Sn2BO3I [P321] was studied in HSE06, where its theoretical direct gap Eg^dir equals 3.15 eV.

lithium hafnate [C2/m] was studied in r²SCAN+rVV10, where its me* equals 0.96 m0.

LaAlN2 [C2/c] was studied in r2SCAN, where its formation energy per atom equals -1.30 eV atom⁻¹.

PdTl2As2Se6 [P-3] was studied in r²SCAN+rVV10, where its magnetic moment per atom equals 0.00 μ_B/atom.

Within r²SCAN+rVV10, TaTlK2S4 [P21] (no spin) is found to have a formation energy per atom of -1.24 eV atom⁻¹.

Within HSE06, Cs2Te3 [Cmc21] is found to have a theoretical bandgap energy of 1.17 eV.

GaNi4La [P-6m2] was studied in phonons alone in PBEsol, at 300 K, where its 300 K mean free path of conduction electrons equals 5.9 nm.

RbLi2Br3 [Immm] was studied in the Bethe-Salpeter equation (on r²SCAN's bands, from G0W0's gap), where its theoretical first bright exciton energy (based on the G0W0 gap) equals 6.49 eV.

NbTaK2O6 [Cm] was studied in r2SCAN, where its formation energy per atom equals -2.85 eV atom⁻¹.

Within r²SCAN+rVV10, NaLi3N [R3m] is found to have a theoretical bandgap energy of 0.00 eV.

Within r2SCAN, Ca2BN5 [C2/m] is found to have an optical dielectric constant calculated with r2SCAN of 3.23.

Within r²SCAN+D4, VNICl3 [P-1] is found to have a Vzz(I) of 153.61 10²¹ V/m², an EFG asymmetry parameter η at I of 0.01 and a frequency of the upper ¹²⁷I NQR line of 766.6 MHz.

Within r2SCAN, RhAlCu2O4 [C2/m] is found to have a formation energy per atom of -1.54 eV atom⁻¹.

Zn5Li7Ge3 [P-43m] was studied in r2SCAN, where its mass density equals 4.44 g cm⁻³, its cohesive energy equals 2.32 eV atom⁻¹ and its DOS(EF) equals 0.159 per eV per atom.

Within r2SCAN, PtGeSe [Pca21] is found to have an electron DOS mass of 0.47 m0, a lightest principal electron mass of 0.15 m0, a m*e along the heaviest axis of 0.25 m0, an energy separation to the next conduction band at the CBM of 0.63 eV, a valence-band DOS effective mass of 1.01 m0 and a smallest principal effective mass of holes of 0.25 m0.

Within r²SCAN+U, CaSiF6 [R-3] is found to have a theoretical bandgap energy of 8.73 eV.

GeOsS [Pmn21] was studied in HSE06, where its theoretical direct gap Eg^dir equals 1.75 eV.

Ag2BaSnTe4 [I222] was studied in r²SCAN+rVV10, where its volume equals 33.5 Å^3/atom.

Within r²SCAN+rVV10, GaTi2O [P63/mmc] is found to have a mass density of 5.98 g cm⁻³, a decomposition energy ΔEd (compound minus competing phases) of 108 meV atom⁻¹, a cohesive energy of 5.56 eV atom⁻¹ and a DOS(EF) of 0.67 per eV per atom.

Within HSE06, cesium hexafluorogermanate [Fm-3m] is found to have a magnetic moment per atom of 0.00 μ_B/atom.

NbKS2 [P63/mmc] was studied in r²SCAN, fully quasi-harmonic, where its mean linear thermal expansion coefficient at 300 K within the full quasi-harmonic approximation (r2SCAN) equals 10.5 ×10⁻⁶ K⁻¹.

Within r2SCAN, SrSnS2 [Pm] is found to have a magnetic moment per atom of 0.00 μ_B/atom.

tetragonal silver mercury iodide was studied in r²SCAN+D4, where its formation energy per atom equals -0.31 eV atom⁻¹.

Within r²SCAN+rVV10, AlHgS2 [Amm2] is found to have an εs of 14.2.